DFT results

Task: estimate the RPBE on rev-vdW-DF2 geometries result for one Rh atom on a free-standing pristine TaS2 monolayer with the trigonal prismatic 1H structure (remark: not checked against measurements).
Answer: barrier to cross the sheet from its most stable binding site 2.92 eV

Task: estimate the PBE0-D3(BJ) result for gaseous Co(CO)4.
Answer: molecular dipole 0.36 D, HOMO energy -7.06 eV, computed ΔE_HOMO-LUMO 3.74 eV, ZPVE 84.7 kJ/mol and molar entropy in the standard state at 298 K 410 J/(mol K)

Task: estimate the r2SCAN+rVV10//rev-vdW-DF2 result for the dissociation step *CH3CC → *CH3C + *C on the (0001) facet of Ru (remark: not checked against measurements).
Answer: reaction energy at infinite separation of the adsorbed species -0.43 eV

Q: What does r2SCAN+rVV10 give for polar orthorhombic (Pca21) Hf0.5Zr0.5O2 with Mg on 3.12% of the cation sites and compensating vacancies on 1.56% of the O sites ((111) film at -2% biaxial strain, one quasi-random Zr16Hf15MgO63 cell, single domain, axis 1 the long one and 3 along the polarization as counted from fluorite) (remark: not checked against measurements)?
A: The C44 is 89 GPa, the C55 is 93 GPa and the C66 is 129 GPa.

Q: What does r2SCAN+rVV10 give for rutile TiO2 with 2 Ti replaced by P and 2 O by N in a supercell of 8 formula units (lowest arrangement found, stress-free, space group C2, the ideal rutile cell's axes a ≤ b) (remark: not checked against measurements; the rutile cell is partly reconstructed; the cell is polar, so this may be a frozen ferroelectric's response; undoped rutile TiO2 comes out much too soft; includes local shifts around the defects)?
A: The ionic polarization P_ion (nominal charges) is 59.8 μC cm⁻².

Q: What does PBEsol give for interstitial Cu at the Σ19 (331)[1-10] symmetric tilt grain boundary in diamond-cubic Si (charge +1, one solute atom per 0.97 nm²) (remark: not checked against measurements; no finite-size charge correction)?
A: The energy change on moving the solute from an interstitial site in bulk Si to the most stable segregation site is -0.15 eV.

Task: estimate the PBEsol ΔSCF on r2SCAN+rVV10 geometries result for a surface Rh atom (bonded to 9 Rh, and to Cl and Al of the adsorbate; 0.1 Å above the adsorbate-free surface's top heavy atom) beside intact adsorbed AlMeCl2 on bare Rh(111) surface (coverage 1.01 per nm²) (remark: its lab check passed, but had no case like this).
Answer: Fermi-referenced Rh 3d5/2 XPS binding energy calibrated to a single measured peak 306.98 eV and Rh 3d5/2 BE shift from the substrate signal -0.24 eV

Q: What does r2SCAN+rVV10 give for a loss peak (mostly the bend of OH bonded to Si) in the infrared difference spectrum (after less before, reacting groups only, field normal to the surface, 20 cm-1 line width) of the step O-H* + Si(nPr)(OMe)3 → O-Si(nPr)(OMe)2* + MeOH on amorphous SiO2 with 4.1 OH per nm² (1.5 nm² cell) (remark: not checked against measurements; one small patch, and a learned potential made the glass; the product may have lower forms)?
A: The loss of infrared intensity per cell, expressed as that of a single line of equal height is 5.7 km/mol.

Q: What does r2SCAN + one-dimensional multiphonon theory with HSE06 coupling give for a P_O center in corundum (alumina) (net spin 0 μB at charge +7 and 1 μB at charge +6) (remark: it has rearranged away from the named sites; one charge is never the lowest (negative U); the same atoms are lower as another defect; an unsure charge correction; from an extrapolated curve; other routes probably dominate; such values missed their lab check badly, and real capture can be far faster)?
A: The direct MPE electron capture cross section at 300 K (initial charge +7) is 1.1e-24 cm².

Q: What does r2SCAN+rVV10 give for a 4-atom Rh cluster on Ir(111) (unreacted with the surface) (remark: this method missed its lab check; a larger cell may hold a lower, longer shape)?
A: The energy of the heaped or upright form less the flat-lying form is 1.41 eV.

Task: estimate the r²SCAN result for Mg interstitial migration in germanium (Ge) (path: the lowest for long-range travel, charge +2).
Answer: E_mig 0.78 eV

Task: estimate the TASK result for CoSn-type RhPb (remark: not checked against measurements; the lattice has imaginary phonons at 295 K in one or more functionals).
Answer: G/A (ballistic) across (0001) 0.817 ×10¹⁵ S/m², G/A (ballistic) across (10-10) 0.231 ×10¹⁵ S/m², G/A (ballistic) across (11-20) 0.235 ×10¹⁵ S/m², G/A (ballistic) across (10-11) 0.624 ×10¹⁵ S/m² and orientation-averaged ballistic conductance per unit area 0.471 ×10¹⁵ S/m²

Q: What does ωB97M-V//ωB97X-D3(BJ) give for the gas-phase reaction WF6 + Si(OH)(CH3)(OSiH3)2 → W(OSi(CH3)(OSiH3)2)F5 + HF (second reactant: a molecular model of a silanol beside a methyl; surface modeled: a low-k organosilicate) (remark: not checked against measurements)?
A: The H(TS) − H(separated reactants) at 298 K on the singlet (S = 0) surface is 45.2 kJ/mol.

Q: What does scalar-relativistic MP2 give for the Sc–Sc pair (neutral atoms, isolated) (lowest electronic state found, relative to the separate atoms) (remark: not checked against measurements)?
A: The V(r = 0.6 Å) is 536.7 eV, the V(r = 0.7 Å) is 318.4 eV, the V(r = 0.8 Å) is 187.9 eV, the V(r = 0.9 Å) is 118.6 eV, the V(r = 1 Å) is 78.80 eV and the V(r = 1.1 Å) is 51.51 eV.

Q: What does HSE06 ΔSCF on r2SCAN+rVV10 geometries give for an O atom (bonded to H and C, and to Hf of the surface) of intact adsorbed HCOOH on clean m-HfO2(-111) (coverage 0.76 per nm²) (remark: not checked against measurements; at best metastable, as a reacted form is lower)?
A: The O 1s core-electron binding energy shift (ΔCEBE) relative to the O with bonded neighbours H and C in HCOOH vapour is -2.49 eV.

Task: estimate the RPBE result for the fcc Ir(111) / 4 atomic planes of CsCl-type RuAl(110) / fcc Ir(111) junction (listed from the bottom up, matched at 15:8:15 surface cells, strained by up to 2.2%, close-packed rows parallel, the two leads twinned) (remark: the same calculation in r2SCAN missed its lab check; an idealized interface).
Answer: work of adhesion between the RuAl and the upper Ir 3.94 J m-2

Task: estimate the PBEsol result for F migration by the interstitial mechanism in wurtzite GaN (P63mc) (path: the lowest for long-range travel along one line, charge -1) (remark: not checked against measurements).
Answer: E_mig 1.87 eV

Task: estimate the ωB97X-D3(BJ) result for the product complex of the vapor-phase ligand redistribution RuCl4 + AlH3 → RuHCl3 + AlH2Cl (singlet).
Answer: Al-Cl bond distance (bond that forms during the reaction) 2.08 Å and Mayer bond order of the Al–Cl bond formed in the reaction 1.22

Task: estimate the ωB97M-V//PBE0-D3(BJ) result for the gas-phase reaction Ni(CO)3(CNMe) → Ni(CO)3 + CNMe (CNMe: methyl isocyanide) (remark: this method missed its lab check; unsure, as CCSD(T) disagrees).
Answer: bond strength as the dissociation enthalpy at T = 298 K 106.3 kJ/mol, ΔG_rxn at 298 K and 1 bar 66 kJ/mol, ΔG_rxn at 500 K and 1 bar 36 kJ/mol and ΔG_rxn at 700 K and 1 bar 6 kJ/mol

Task: estimate the RPBE ΔSCF on r2SCAN+rVV10 geometries result for an O atom (bonded to H and C, and to Ti of the surface) of intact adsorbed hexafluoroacetylacetone (enol) on clean (001) face of TiSi2 in the C54 structure (coverage 0.64 per nm²) (remark: not checked against measurements; the thin slab distorts; the surface is metastable, as it has a lower form).
Answer: core-level O 1s binding-energy shift (relative to O bonded to H and C in gaseous Hhfac, after adding the adsorbate-free surface's work function) -2.49 eV

Q: What does transition-state theory on r2SCAN+rVV10 give for the reaction Mo(C6H6)* + H2 → MoH(C6H6·H)* on amorphous Si3N4 with 4.3 NH2 and 4.3 NH per nm², carrying the product of Mo(C6H6)2 → Mo(C6H6)* + C6H6 (1.16 nm² cell, gas at 10 Pa) (remark: not checked against measurements; a lower path may exist; its edge-sharing tetrahedra may be unusually reactive; its electronic state is in doubt; one patch of a glass that a learned potential made; the precursor's own reaction is doubtful; the slab has a lower form; with estimated vibrations)?
A: The log10 of the rate constant of the reverse reaction in s⁻¹ at 250 °C is 7.0.

Q: What does rev-vdW-DF2 give for the reaction MoO(acac)2(OH)* → MoO(acac)2* + OH* on Mo(321) (acac: acetylacetonate) (remark: this method puts whole depositions too far uphill)?
A: The reaction energy at infinite separation of the adsorbed species is -0.88 eV.

Task: estimate the r2SCAN+rVV10 result for monolayer MoS2, after replacing 2.9 S per nm² by 2 O each (1.40 nm² cell) (remark: a rebuilt layer, which a real surface needn't reach; this coverage is unstable against its neighbours, or a lower structure was missed).
Answer: Q_Bader (mean) of added O bound to 3 Mo -1.04 e and d(O-Mo), mean for added O bonded to 3 Mo 2.080 Å

Q: What does HSE06 on r2SCAN geometries give for 3C-SiC (F-43m) with As on 1.56% of the Si sites (7.6×10²⁰ cm⁻³) (periodic array of neutral dopants, at the undoped r2SCAN lattice, no spin-orbit coupling) (remark: not checked against measurements)?
A: The free electrons per dopant is 1 and the computed bandgap of the undoped material is 2.223 eV.